First-principles data

reaction 11 W(s) + W(C6H6)2(g) → 12 WC(s) + 6 H2(g); optB88-vdW//rev-vdW-DF2 (remark: this method missed its lab check, putting depositions too far uphill); reaction energy without zero-point or thermal corrections -8.11 eV; Gibbs free energy change at 200 °C for gaseous reactants and products each at 1 bar -11.91 eV; Gibbs free energy change at 300 °C for gaseous reactants and products each at 1 bar -12.40 eV; Gibbs free energy change at 400 °C for gaseous reactants and products each at 1 bar -12.88 eV
otherwise clean InN(10-10) surface, reaction H2O(g) + H* → OH* + H2(g) (exchange with a surface group; the molecule's H atom bonds to the surface group's H atom, and the rest of the molecule stays on the surface) at a surface In atom, 1.61 nm² simulation cell; transition-state theory on r²SCAN+rVV10 (remark: not checked against measurements); log10(rate/s⁻¹) per free site from the gas at 1 Torr, 400 °C 3.3; log10(rate/s⁻¹) per free site from the gas at 1 Torr, 550 °C 3.3; log10(rate/s⁻¹) per free site from the gas at 1 Torr, 700 °C 3.4; log10 of the rate constant in s⁻¹ from the adsorbed state at 400 °C 7.1; log10 of the rate constant in s⁻¹ from the adsorbed state at 550 °C 8.2; log10 of the rate constant in s⁻¹ from the adsorbed state at 700 °C 9.0
splitting of surface-bound SiH2I2 into surface-bound SiH2I and I on the Co/Si-terminated (100) face of CoSi already carrying 3.4 CO adsorbates per square nanometer, periodic surface cell of 1.17 square nanometres; rev-vdW-DF2 (remark: this method missed its lab check on clean surfaces' barriers); E_a of the reverse step, with the products adsorbed apart as the reference 1.20 eV; E_a,app (from the gas-phase reactant) -1.93 eV; TS energy shift, covered minus clean surface, gas-referenced 0.47 eV
amorphous In-Ga-Zn oxide (In:Ga:Zn = 4:2:3), hydroxyl's O at interstitial H (charge +1); HSE06 on r²SCAN geometries (remark: such values missed their lab check; a learned potential made the glass; some sites aren't minima in HSE06; some sites include a lasting rearrangement of the glass); absolute value of C_Q(¹⁷O), averaged over 24 sites 5.27 MHz; minimum absolute nuclear quadrupole coupling constant C_Q of oxygen-17 among 24 sites 3.23 MHz; ¹⁷O C_Q magnitude (max of 24 sites) 6.84 MHz; 1σ width of the distribution of oxygen-17 quadrupolar coupling (C_Q) magnitudes over 24 sites 1.06 MHz; mean abs(C_Q) of ¹⁷O over 4 sites coordinated by 3 In 5.83 MHz
ferroelectric orthorhombic hafnium dioxide, Si–vacancy complex (Si_Hf–V_O), charge -1, spin 1/2, on the O site with 3 Hf at a mean 2.10 Å, about C1 symmetry, nucleus: O with 3 Hf at 2.08 to 2.12 Å, 2.73 Å from the atom with the most spin; HSE06 (remark: the electron may be partly the host's own); a_iso(¹⁷O) -29.2 MHz; anisotropic ¹⁷O hyperfine coupling constant b (A∥ = a + 2b) -3.50 MHz; ¹⁷O quadrupolar coupling constant C_Q -1.50 MHz; nuclear quadrupole coupling asymmetry η 0.88; atomic spin population (Voronoi partitioning) 0.035 electrons; atomic s spin population ρ_s (PAW sphere) 0.003 electrons
HZO [Pc], Sc–W complex (Sc_Hf–W_Hf), polar orthorhombic phase, Hf and Zr in alternate (001) planes, charge 0, spin 1/2, about C1 symmetry, nucleus: W with 7 O at 1.94 to 2.23 Å, part of the defect and with the most spin; DD-PBE0 on HSE06 geometries (remark: transition-metal guests' couplings missed their lab check; the orbital term is left out, and may be large; the isotropic part lacks core polarization); dipolar hyperfine constant T(¹⁸³W) (A∥ = A_iso + 2T) -35.4 MHz
layered hexagonal (held flat) Al0.75Sc0.25N with Zn on 8.33% of the cation sites and Hf on 8.33% of the cation sites, stress-free, one quasi-random Al28Sc12Hf4Zn4N48 cell; r²SCAN+rVV10 (remark: not checked against measurements); a-axis lattice constant 3.444 Å; c-axis lattice parameter 4.341 Å
beta-gallia [C2/m], Al–Fe complex (Al_Ga–Fe_Ga), charge 0, spin 5/2, on the Ga site with 6 O at a mean 2.00 Å and the Ga site with 6 O at a mean 2.00 Å, about C1 symmetry, nucleus: Al with 6 O at 1.89 to 2.00 Å, part of the defect, 3.03 Å from the atom with the most spin; r²SCAN on HSE06 geometries (remark: the isotropic part lacks core polarization); isotropic hyperfine parameter a for ²⁷Al 1.26 MHz; ²⁷Al anisotropic hyperfine constant b (A∥ = a + 2b) 0.73 MHz
bare GaAs(110), reaction H2O → OH* + H* (dissociative adsorption), 1.35 nm² cell; transition-state theory on r²SCAN+rVV10 (remark: this method missed its lab check on barriers); log10(rate/s⁻¹) per free site from the gas at 1 Torr, 200 °C -2.6; log10(rate/s⁻¹) per free site from the gas at 1 Torr, 300 °C -1.7; log10(rate/s⁻¹) per free site from the gas at 1 Torr, 400 °C -1.1; log10 of the rate constant in s⁻¹ from the adsorbed state at 100 °C -5.4; log10 of the rate constant in s⁻¹ from the adsorbed state at 200 °C -1.5; log10 of the rate constant in s⁻¹ from the adsorbed state at 300 °C 1.0
polar orthorhombic (Pca21) Hf0.5Zr0.5O2 with La on 12.5% of the cation sites, Ti on 6.25% of the cation sites and compensating vacancies on 3.12% of the O sites, stress-free, one quasi-random Hf13Zr13La4Ti2O62 cell; LDA (remark: the polar phase is strongly distorted); orientationally averaged static dielectric constant, clamped cell 26.3; static dielectric constant along the long a axis at fixed strain 22.4; ε_b at fixed strain (static) 26.2; static dielectric constant parallel to the polarization axis c at constant strain 30.1
Ta diffusion along the Σ7 (21-30)[0001] symmetric tilt grain boundary in hcp Ru; RPBE (remark: the same calculation in r2SCAN missed its lab check); ΔE for moving the solute from its most stable bulk Ru site to the segregation site (negative = downhill) -0.97 eV
decomposition of HCHO* to CH2* + O* over Rh(111) in the presence of coadsorbed cyclopentadienyl (Cp) at 1.9 nm⁻², periodic surface cell of 1.57 square nanometres; r²SCAN+rVV10//rev-vdW-DF2 (remark: not checked against measurements; the slab's lower magnetic state isn't used); ΔE_rxn (species adsorbed separately) -0.35 eV
V_Ga near the Si3N4/Al0.25Ga0.75N interface on the polar faces of Al0.25Ga0.75N, interface 1, metal-polar (0001) surface of Al0.25Ga0.75N adjoining Si3N4: site 5.8 Å within Al0.25Ga0.75N, bonded to 4 N; HISS (remark: one site in one model; the defect moves or rebonds away from this site; the same calculation in HSE06 missed its lab check); effective correlation energy U_eff at charge state +3 0.86 eV
InSb (F-43m) with Te on 6.25% of the Sb sites (9.0×10²⁰ cm⁻³), periodic array of neutral dopants, at the undoped r2SCAN+rVV10 lattice, no spin-orbit coupling; LAK on r²SCAN geometries (remark: not checked against measurements); root-mean-square matrix element for electron scattering by dopants, multiplied by the cell volume, at wavevector transfer 0.96 Å⁻¹ and 0.72 eV from the band edge 39 eV Å³
c-indium sesquioxide, Ga–Mg complex (Ga_In–Mg_In), charge 0, spin 1/2, on the In site with 6 O at a mean 2.18 Å and the In site with 6 O at a mean 2.19 Å, about C1 symmetry, nucleus: In with 6 O at 2.11 to 2.33 Å, 2.33 Å from the atom with the most spin; HSE06 (remark: a lower, rearranged state exists; the isotropic part lacks core polarization); isotropic hyperfine coupling constant a_iso for ¹¹⁵In -52.0 MHz; b(¹¹⁵In) (A∥ = a + 2b) -2.50 MHz
W_Zn-doped Zn2SnO4 (P4122) at 3.12% Zn-site occupancy, 7.7×10²⁰ cm⁻³, periodically repeated neutral dopants, site with 6 O neighbors and point symmetry 2, r2SCAN lattice constants of the pristine host, no SOC; r2SCAN (remark: not checked against measurements); first moment of the majority-spin W d-derived conduction-band level, measured from the VBM 2.50 eV; onset of the majority-spin W d-derived states in the conduction band above the VBM 2.27 eV; E_top(majority-spin W d, CB) − E_VBM 2.66 eV; occupancy of the majority-spin W d-like state in the CB 100 %; fraction on W of the W d level in the majority-spin conduction band 74 %
reaction Pt(MeCp)* + O* → Pt(cyclo[C(CH2)CHCHCHCH])* + OH* on Pt(111); harmonic transition-state theory on rev-vdW-DF2 (remark: this method missed its lab check on barriers; the barrier may be too low, as DFT didn't follow the whole path); log10 k_fwd (s⁻¹ per site, unit coverages) at 200 °C 2.9; log10 k_fwd (s⁻¹ per site, unit coverages) at 300 °C 4.6; log10 k_fwd (s⁻¹ per site, unit coverages) at 400 °C 5.7
CoSi2(111) (bare, Si-Co-Si termination), intact adsorbed BH3, 0.91 nm⁻² coverage; r²SCAN on r²SCAN+rVV10 geometries; work function after adsorption 5.45 eV
Ga-Zn-O in the amorphous phase (Ga:Zn at. ratio 5:1), O atom (bonded to 3 Ga at 1.83 to 2.06 Å), defect-free, melt-quenched sample 7; HSE06 on r²SCAN geometries (remark: such values missed their lab check; a learned potential made the glass); oxygen-17 quadrupolar coupling C_Q 5.09 MHz
cubic calcium fluoride [Fm-3m], O substitutional on F, μ_tot(q = +2) = 1 μB, μ_tot(q = +1) = 0 μB; r2SCAN (remark: one charge would lose its carrier to a band); mass-weighted atomic displacement between the relaxed +2 and +1 charge states 4.00 amu^½ Å; largest single-atom relaxation between charge states +2 and +1 0.38 Å
La2O3(0001) (hexagonal, hydroxylated, 10.0 OH/nm²), band of the bend of OH bonded to Hf and two La (the highest in wavenumber of 4 such; one mode per cell) at the reacting site after the step O-HfCl3* + H2O → O-HfCl2(OH)* + HCl (earlier: HfCl4 binds at O-H and loses Cl as HCl), slab model with a cell area of 1.2 nm²; rev-vdW-DF2 (remark: not checked against measurements; one of several forms of this termination; the product may have lower forms); infrared intensity I_⊥ (per cell, field perpendicular to the surface plane) 75 km/mol
interstitial hydrogen in amorphous tin zinc oxide (Sn:Zn = 1:1), 155-atom model no. 4; DD-PBE0 + transition-state theory with r²SCAN prefactors (remark: a learned potential made the glass; the activation energy is too high, to judge by measurements on In-Ga-Zn oxides); log₁₀ D_q (cm² s⁻¹), q = +1, at 100 °C -18.0; log₁₀ D_q (cm² s⁻¹), q = +1, at 200 °C -14.6; log₁₀ D_q (cm² s⁻¹), q = +1, at 300 °C -12.4; log₁₀ D_q (cm² s⁻¹), q = +1, at 400 °C -10.8
molecular O2 trapped interstitially in an amorphous In/Ga/Zn oxide, In:Ga:Zn = 1:3:2, mean over near-void sites; HSE06 + transition-state theory with r²SCAN prefactors (remark: a learned potential made the glass; not checked against measurements; it may sooner change its charge at most sites; a lower hop is often missed; one hop doesn't show how mobile it is); log10(Γ/s⁻¹) for O2 site-to-site hopping via the lowest barrier, q = 0, T = 100 °C -12.9; log10(Γ/s⁻¹) for O2 site-to-site hopping via the lowest barrier, q = 0, T = 250 °C -5.7; log10(Γ/s⁻¹) for O2 site-to-site hopping via the lowest barrier, q = 0, T = 400 °C -1.7
hexagonal boron nitride, N–O complex (N_B–O_N), at the measured lattice, charge +1, atom: B with 1 O at 1.38 Å and 2 N at 1.43 to 1.46 Å, 1.4 Å from the defect; r²SCAN ΔSCF (remark: such values missed their lab check, which had only other elements); B 1s BE shift vs. pristine crystal 1.65 eV; initial-state term of ΔE_B(B 1s) (defective minus perfect crystal) 1.51 eV; final-state term of the B 1s CLS (referenced to the defect-free bulk) 0.14 eV
4H-SiC(0001) with one Si–OH bond at every outermost Si atom, band of the bend of OH bonded to Si (mixed with the Si-O stretch of OH bonded to Si; motion of the slab's own bonds; 7 modes per cell) at the reacting site after the step O-H* + HfCl4 → O-HfCl3* + HCl, slab model with a cell area of 1.0 nm²; r²SCAN+rVV10 (remark: an idealized termination; the product may have lower forms); intensity-weighted ⟨ν̃_harm⟩ 983 1/cm; harmonic wavenumber after deuteration (H → D) 731 1/cm
Ga-Zn-O in the amorphous phase (Ga:Zn at. ratio 2:1), Ga atom (bonded to 4 O; 3.66 Å from the defect) at an O vacancy (charge 0; the missing O was bonded to 2 Ga and 1 Zn; nearest metals Ga at 1.4 Å, Ga at 1.5 Å, Zn at 2.1 Å, Zn at 3.1 Å and Ga at 3.1 Å); HSE06 on r²SCAN geometries (remark: such values missed their lab check; a learned potential made the glass); ⁷¹Ga quadrupolar coupling constant C_Q -13.6 MHz
bare Ta(110), ordered monolayer of the amine C18H39N (R-NH2 → RNH2*, R = octadecyl), 3.72 molecules per nm², 2 per cell; BEEF-vdW on rev-vdW-DF2 geometries (remark: this kind of calculation missed its lab check; such changes were mostly too negative); overlayer-induced change in work function ΔW -2.56 eV
In-Zn-O in the amorphous phase (In:Zn at. ratio 1:3), In atom (bonded to 6 O; 2.60 Å from the defect) at interstitial H (charge +1; as a hydroxyl; nearest metals Zn at 2.4 Å, Zn at 2.4 Å, Zn at 2.6 Å, In at 2.6 Å and In at 2.9 Å); LAK on r²SCAN geometries (remark: such values missed their lab check, which had only other elements; a learned potential made the glass); ¹¹⁵In NQCC (C_Q) -165 MHz
reaction Si(CH3)2(N(C(CH3)(NCH(CH3)2))(CH(CH3)2))* → iPr-amd* + Si(CH3)2* on Co(0001), iPr-amd: N,N'-diisopropylacetamidinate; rev-vdW-DF2; N-Si bond length in the transition state (breaking bond) 2.62 Å; ν‡ (magnitude of the imaginary frequency, fixed slab) 165 1/cm; Bader charge on the adsorbate in the transition state (net) -0.22 e; ΔZPE‡ (forward) -0.05 eV
iridium (100) surface, bare before adsorption, with 0.9 × 10¹⁴ Br atoms/cm² adsorbed, reaction 1/2 Br2(g) → Br(surface), in-plane supercell area: 1.18 nm2; r²SCAN+rVV10 (remark: this method missed its lab check); mean differential reaction energy over the range from zero to this coverage -2.35 eV
cubic tungsten mononitride [Pm-3m], interstitial Sn diffusion; r2SCAN; Bader charge of Sn in the lowest-energy configuration 1.48 e; Sn magnetic moment in the lowest-energy configuration 0 μ_B; relaxation volume in the lowest-energy state 12.7 Å^3; nearest tin-nitrogen separation in the lowest-energy state 2.12 Å
hydrogen-terminated germanium (110) with one Ge-H bond per top-layer atom, etch step (*Ge)(*GeH)Ge(OH)2 + HF(g) → (*Ge)GeF(OH)2 + *GeH2 (HF breaking the Ge-Ge chain bond; once the site has reacted with 1 H2O), lateral cell size: 1.36 nm²; transition-state theory on rev-vdW-DF2//r²SCAN+rVV10 (remark: r2SCAN+rVV10 missed its lab check on barriers; a higher saddle may lie on the way); log10(r/s⁻¹) for barrier crossing per vacant site from the gas at 1 Torr and 25 °C -14.2; log10(r/s⁻¹) for barrier crossing per vacant site from the gas at 1 Torr and 250 °C -6.9; log10(r/s⁻¹) for barrier crossing per vacant site from the gas at 1 Torr and 600 °C -2.9; log10 of the rate constant in s⁻¹ for reaction from the adsorbed state at 25 °C -13.2; log10 of the rate constant in s⁻¹ for reaction from the adsorbed state at 250 °C -2.2; log10 of the rate constant in s⁻¹ for reaction from the adsorbed state at 600 °C 3.8